DFT results

Calculations on LuSc3HfN4 (Cm) with r2SCAN meta-GGA yield an average distance from Sc to its 5 nearest neighbors of 2.277 angstrom and an average distance from Lu to its 5 nearest neighbors of 2.306 angstrom.
Calculations on Zr5Sc3Pb8 (Cm) with r2SCAN meta-GGA yield an average distance from Sc to its 5 nearest neighbors of 2.978 angstrom and an average distance from Zr to its 5 nearest neighbors of 2.993 angstrom.